formula, case, functional, remark, result
low-cristobalite SiO₂(101) (single-silanol coverage: 4.9 nm⁻²), "band of the O-H stretch of weakly hydrogen-bonded OH bonded to Si (the higher in wavenumber of 2 such; 2 modes per cell) at the reacting site before the step O-H* + Hf(NEt2)4 → O-Hf(NEt2)3* + HNEt2, 1.6 nm² surface cell", DFT-PBEsol, -, mean length of the stretching bonds 0.979 Å
near-interface V_O–N defect in the m-HfO₂(001)/a-SiO₂ stack, 2.5 Å from interface 1 in m-HfO₂, DFT-HSE06, one site in one model, "net spin moment (charge state -1) 0.00 μB; length of the N atom's shortest bond, to Hf (charge state -1) 2.021 Å; intrinsic atomic orbital (IAO) charge of the N atom (charge state -1) -0.92 e"